DFT results

When a neutral Si vacancy defect in Zr₄SiC₂ in P2₁/m, monoclinic (28-site supercell) is calculated with PBEsol, the mean density of states in a window of roughly ±0.4 eV centred on EF is 0.575 states/eV per atom.
We ran r2SCAN+SOC on Zr incorporated on the Mo sublattice (6-fold site) in Mo₅Si₃ in C2/c, monoclinic (on 1 of 20 sublattice sites) and found that its mean density of states in a window of roughly ±0.4 eV centred on EF is 0.597 states/eV per atom.
We ran HSE06 on S incorporated on the O sublattice in Ba₂SrRuO₆ in R-3, rhombohedral (on 1 of 18 sublattice sites) (remark: not the ground state) and found that its mean density of states in a window of roughly ±0.4 eV centred on EF is 0.014 states/eV per atom, its total spin moment ms of the cell is 6 μB and its maximum local spin moment is 1.181 μB.
We ran PBEsol on As incorporated on the Si sublattice (site 2 of 2) in Ca₂AgSi₃ in Fmmm, orthorhombic (on 1 of 12 sublattice sites) and found that its mean density of states in a window of roughly ±0.4 eV centred on EF is 0.269 states/eV per atom.
We ran HISS on Ni incorporated on the Pt sublattice in MgPt₂Zn₂Ga₂ in R-3m, rhombohedral (on 1 of 8 sublattice sites) and found that its mean density of states in a window of roughly ±0.4 eV centred on EF is 0.202 states/eV per atom.
We ran LDA on Mn incorporated on the Co sublattice in UCo₂Ge₂ in I4/mmm, tetragonal (on 1 of 10 sublattice sites) (remark: doubtful) and found that its mean density of states in a window of roughly ±0.4 eV centred on EF is 1.822 states/eV per atom, its spin polarization around the Fermi energy is 50.39 %, its total spin moment ms of the cell is 10.97 μB and its maximum local spin moment is 1.507 μB.
When In₄Al₂N₃AsP₂ in R3, rhombohedral is calculated with HSE06, the mean density of states in a window of roughly ±0.4 eV centred on EF is 0.181 states/eV per atom.
When V₄Cr₅ in C2/m, monoclinic is calculated with vdW-DF2, the mean density of states in a window of roughly ±0.4 eV centred on EF is 0.895 states/eV per atom.
We ran WC on Ge incorporated on the Ga sublattice in D03 Fe₃Ga (on 1 of 8 sublattice sites) and found that its mean density of states in a window of roughly ±0.4 eV centred on EF is 1.002 states/eV per atom, its spin polarization around the Fermi energy is -34.14 %, its total spin moment ms of the cell is 49.25 μB and its maximum local spin moment is 2.451 μB.
We ran HSE06 on W incorporated on the Zr sublattice (site 1 of 3) in Zr₅Ti₃N₈ in P4/mmm, tetragonal (doped with 20% tungsten) and found that its mean density of states in a window of roughly ±0.4 eV centred on EF is 0.328 states/eV per atom.
We ran HSE06 on Zr incorporated on the Ca sublattice (site 1 of 3) in SrCa₃Mg₄ in P4/mmm, tetragonal (doped with 8.33% zirconium) and found that its mean density of states in a window of roughly ±0.4 eV centred on EF is 0.668 states/eV per atom.
When Cu incorporated on the Ru sublattice (site 2 of 3) in Ru₅Rh₂Al₇ in P2/m, monoclinic (on 1 of 10 sublattice sites) is calculated with AM05, the mean density of states in a window of roughly ±0.4 eV centred on EF is 0.538 states/eV per atom.